Computed values

Cs$_{3}$As$_{2}$Cl$_{9}$ in P$\bar{3}$m1; r²SCAN+rVV10; mean atomic volume 29.5 Å^3/atom
U2B2N in P-6m2; r2SCAN meta-GGA; net magnetic moment μ 0.56 μB/atom
TlLaSe2 in R-3m; DFT (PBE); theoretical density 6.35 g/cc; formation energy with respect to competing phases -37 meV/atom; cohesive energy per atom 4.32 eV per atom
BeTiGe in P6$_{3}$/mmc; r2SCAN meta-GGA; G-modulus 98 GPa; elastic modulus (E) 236 GPa